Crystal	Symmetry	Case	Method	Density of states within about 0.2 eV of the Fermi energy [states/eV per atom]
Ni6SbTe2(100) slab	I4mm	film 7.5 angstroms in thickness	BEEF-vdW	0.876